Rb2KAg3As2 [R-3m, no. 166]; r2SCAN+rVV10; effective mass of conduction electrons within the a–b plane 0.24 m₀; me* along c 2.1 m₀
NaCa2ScBr8 [P2/m, no. 10]; r2SCAN+rVV10; n(Sc 3d) per atom summed over filled states 1.5; n(Br 4p) per atom summed over filled states 5.6; VBM-referenced center of mass of the occupied Br 4p partial DOS -1.32 eV
Sr2ZnPtO6 [P21/c, no. 14]; HSE06; max. abs. magnetic moment per Pt atom (within atomic spheres) 0.66 Bohr magnetons; max. abs. magnetic moment per O atom (within atomic spheres) 0.18 Bohr magnetons
ordered Zr0.5Ti0.5Al [P4/mmm, no. 123]; r2SCAN; absorption cross section per particle volume (C_abs/V) for a small sphere immersed in water, 400 to 700 nm 15 μm²/μm³; absorption cross section per particle volume (C_abs/V) for a small sphere immersed in water, 700 to 1350 nm 6.3 μm²/μm³
ScZnGaGe [Pmmm, no. 47]; r2SCAN; bare plasma frequency ωpl 6.67 eV; rms electron group velocity at EF 8.19 ×10⁵ m/s; electrical resistivity times electron MFP 9.99 ×10⁻¹⁶ Ω m²; ħω_p,min 6.41 eV; ωp,max 7.13 eV; product of resistivity and electron mean free path along the most favourable axis 8.80 ×10⁻¹⁶ Ω m²
CdBeTe2 [P-4m2, no. 115]; r2SCAN+rVV10 shifted to the HSE06 gap; ordinary refractive index at 589 nm 2.89; refractive index nc at 589 nm 2.96
Ac2MnInO6 [C2/m, no. 12]; r2SCAN+U; n-type DOS effective mass 1.6 m₀; effective density of states in the conduction band at 300 K 5.1e+19 cm⁻³; energy of the next same-spin conduction band above the lowest conduction band 3.74 eV; E_CBM(opposite spin) − E_CBM 1.73 eV; effective mass of holes 1.1 m₀; density of states effective mass of holes 0.83 m₀
BaLaBS4 [P21/m]; r2SCAN; n(S 3p) per atom summed over filled states 4.8; VBM-referenced center of mass of the occupied S 3p partial DOS -2.11 eV